Relaxed structures from a DFT study of the aqueous equilibrium [Zn(H2O)6]²⁺ + C7H4O3²⁻ ⇌ [Zn(C7H4O3)(H2O)4] + 2 H2O; ligand, in any protonation state: salicylate

They can include metastable forms and fragments. Learned potentials proposed many of the starting structures.

A dissolved species (7 C, 12 H, 7 O and 1 Zn atoms, singlet), relaxed in B3LYP-D4 in a continuum of water:
27
pbc="F F F"
Zn -0.882 -0.273 1.253
O 0.89 0.376 0.626
C 1.217 0.384 -0.65
C 2.178 1.341 -1.083
C 2.593 1.43 -2.404
C 2.069 0.554 -3.37
C 1.143 -0.401 -2.97
C 0.693 -0.518 -1.637
C -0.296 -1.614 -1.349
O -0.972 -1.608 -0.253
O -0.458 -2.526 -2.196
H 2.582 2.019 -0.327
H 3.329 2.187 -2.689
H 2.385 0.619 -4.414
H 0.733 -1.094 -3.707
O -2.018 1.248 0.127
O -0.097 -1.79 2.652
O -2.809 -0.918 2.01
O -0.847 1.146 2.894
H -2.652 1.757 0.658
H -2.548 0.846 -0.579
H 0.436 -1.402 3.365
H 0.502 -2.407 2.201
H -2.726 -1.475 2.801
H -3.402 -0.195 2.269
H -1.076 0.773 3.761
H 0.032 1.542 3.011

A dissolved species (7 C, 12 H, 7 O and 1 Zn atoms, singlet), relaxed in B3LYP-D4 in a continuum of water:
27
pbc="F F F"
Zn 2.076 -1.787 0.297
O -1.85 1.419 -2.157
C -1.984 1.677 -0.839
C -2.973 2.587 -0.433
C -3.143 2.879 0.917
C -2.332 2.272 1.889
C -1.351 1.37 1.491
C -1.157 1.056 0.132
C -0.103 0.087 -0.276
O 0.613 -0.445 0.632
O 0.037 -0.167 -1.515
H -3.6 3.054 -1.196
H -3.917 3.59 1.218
H -2.469 2.505 2.947
H -0.711 0.889 2.231
O 0.544 -3.373 0.557
O 3.289 -2.746 1.411
O 3.418 -0.036 -0.053
O 1.934 -1.983 -1.791
H -1.107 0.758 -2.237
H -0.235 -3.265 -0.013
H 0.87 -4.268 0.372
H 4.117 -2.257 1.508
H 4.255 -0.264 -0.489
H 3.008 0.627 -0.631
H 1.585 -2.847 -2.064
H 1.184 -1.332 -1.908

A dissolved species (7 C, 10 H, 6 O and 1 Zn atoms, singlet), relaxed in B3LYP-D4 in a continuum of water:
24
pbc="F F F"
Zn 1.298 -1.201 -0.007
O 0.391 0.259 0.944
C -0.606 0.977 0.469
C -1.217 1.907 1.358
C -2.273 2.717 0.973
C -2.78 2.642 -0.336
C -2.199 1.748 -1.224
C -1.12 0.905 -0.87
C -0.596 0 -1.948
O 0.349 -0.848 -1.695
O -1.081 0.07 -3.099
H -0.817 1.96 2.374
H -2.71 3.415 1.694
H -3.614 3.274 -0.651
H -2.578 1.68 -2.244
O 3.199 -0.5 0.532
O 0.617 -2.695 1.303
O 2.387 -2.739 -1.043
H 3.893 -1.161 0.69
H 3.203 0.082 1.309
H 1.2 -3.463 1.422
H 0.404 -2.38 2.197
H 2.817 -3.407 -0.484
H 1.832 -3.241 -1.663

A dissolved species (7 C, 14 H, 8 O and 1 Zn atoms, singlet), relaxed in B3LYP-D4 in a continuum of water:
30
pbc="F F F"
Zn -0.252 -1.971 0.672
O 0.659 1.304 1.123
C 0.329 2.096 0.117
C 0.544 3.497 0.218
C 0.279 4.361 -0.841
C -0.201 3.869 -2.064
C -0.418 2.498 -2.194
C -0.193 1.613 -1.127
C -0.503 0.162 -1.313
O -1.146 -0.423 -0.373
O -0.126 -0.44 -2.354
H 0.941 3.883 1.161
H 0.458 5.433 -0.716
H -0.403 4.545 -2.898
H -0.796 2.093 -3.137
O 1.67 -1.005 0.574
O -2.109 -2.987 0.966
O -0.623 -0.667 2.334
O 0.698 -3.547 1.736
O 0.017 -2.906 -1.237
H 0.888 -3.312 -1.373
H 0.149 -3.974 2.414
H -2.358 -3.118 1.895
H -0.252 0.185 1.947
H 1.396 -0.037 0.733
H -0.017 -2.112 -1.84
H -0.09 -0.851 3.123
H 1.515 -3.282 2.19
H 2.082 -1.034 -0.303
H -2.138 -3.872 0.567

A dissolved species with 12 outer waters (7 C, 36 H, 19 O and 1 Zn atoms, singlet), relaxed in B3LYP-D4 in a continuum of water:
63
pbc="F F F"
Zn 0.083 1.016 1.229
O 1.816 1.651 0.343
C 1.849 2.066 -0.918
C 2.781 3.076 -1.267
C 2.884 3.56 -2.564
C 2.059 3.049 -3.58
C 1.153 2.046 -3.263
C 1.02 1.534 -1.954
C 0.032 0.432 -1.748
O -0.343 0.098 -0.572
O -0.422 -0.168 -2.765
H 3.422 3.471 -0.476
H 3.611 4.345 -2.79
H 2.13 3.43 -4.601
H 0.511 1.631 -4.041
O -1.036 2.785 0.568
O 0.984 -0.875 1.993
O -1.732 0.407 2.169
O 0.605 1.956 3.099
H -1.176 3.362 1.356
H -1.93 2.458 0.33
H 1.943 -0.827 1.751
H 0.626 -1.63 1.478
H -1.94 -0.559 2.136
H -2.466 0.828 1.667
H 0.623 1.257 3.8
H 1.522 2.327 3.033
O -0.352 -2.506 0.176
H -0.437 -1.615 -0.243
H -0.398 -3.15 -0.572
O -3.491 1.473 0.302
H -3.703 0.552 -0.017
H -4.341 1.889 0.508
O 3.469 -0.358 1.025
H 4.118 -0.03 1.667
H 2.984 0.449 0.71
O -3.961 -1.101 -0.342
H -3.548 -1.546 0.429
H -3.431 -1.411 -1.122
O -0.614 -3.99 -2.092
H -0.527 -4.96 -2.233
H 0.017 -3.55 -2.708
O -1.123 4.09 2.998
H -0.532 3.34 3.24
H -1.948 3.926 3.479
O 0.941 -2.375 -3.712
H 0.523 -1.538 -3.401
H 1.872 -2.3 -3.455
O 0.672 -0.285 4.657
H -0.202 -0.53 4.995
H 0.737 -0.714 3.772
O -2.5 -1.906 -2.509
H -1.765 -1.243 -2.578
H -2.027 -2.749 -2.351
O -2.448 -2.186 1.785
H -1.676 -2.473 1.226
H -2.582 -2.872 2.456
O -0.379 -6.728 -2.485
H -0.211 -7.214 -1.662
H -1.193 -7.123 -2.837
O 2.986 2.977 2.351
H 2.681 2.535 1.512
H 3.783 2.493 2.618

A dissolved species with 12 outer waters (7 C, 36 H, 19 O and 1 Zn atoms, singlet), relaxed in B3LYP-D4 in a continuum of water:
63
pbc="F F F"
Zn 0.744 -0.272 0.826
O -3.209 3.146 -0.96
C -3.057 3.526 0.326
C -3.82 4.605 0.802
C -3.682 5.029 2.121
C -2.783 4.391 2.99
C -2.029 3.319 2.524
C -2.151 2.864 1.197
C -1.35 1.714 0.706
O -0.591 1.096 1.524
O -1.445 1.379 -0.513
H -4.514 5.098 0.119
H -4.281 5.871 2.477
H -2.675 4.732 4.022
H -1.324 2.815 3.185
O -0.727 -1.844 1.152
O 1.988 -1.064 2.121
O 2.031 1.368 0.287
O 0.926 -0.948 -1.126
H -2.569 2.389 -1.098
H -1.424 -1.73 0.471
H -0.335 -2.733 0.982
H 2.695 -0.443 2.346
H 2.966 1.064 0.167
H 1.783 1.8 -0.569
H 0.507 -1.813 -1.352
H 0.642 -0.341 -1.858
O 1.318 2.524 -2.082
H 2.076 2.879 -2.571
H 0.974 1.787 -2.637
O 0.2 0.368 -3.372
H 0.491 -0.442 -3.854
H -0.78 0.42 -3.48
O 4.562 0.377 -0.01
H 5.128 0.87 -0.623
H 4.312 -0.453 -0.493
O -2.569 0.496 -3.6
H -2.872 1.398 -3.412
H -2.837 -0.02 -2.817
O 0.059 -3.413 -1.969
H 0.246 -3.851 -1.1
H -0.864 -3.629 -2.17
O 2.986 -3.233 1.132
H 2.647 -2.379 1.577
H 3.608 -3.642 1.751
O 0.996 -2.109 -4.326
H 0.805 -2.634 -3.52
H 1.952 -2.194 -4.459
O 0.563 -4.215 0.569
H 1.5 -3.992 0.822
H 0.361 -5.072 0.972
O 3.585 -1.871 -1.206
H 3.498 -2.455 -0.418
H 2.679 -1.506 -1.309
O -1.268 0.14 4.11
H -0.615 -0.593 4.191
H -1.083 0.526 3.23
O 0.681 -1.867 4.27
H 1.202 -1.579 3.459
H 0.298 -2.723 4.028
O -2.396 -1.115 -1.043
H -1.785 -1.577 -1.637
H -1.973 -0.239 -0.875
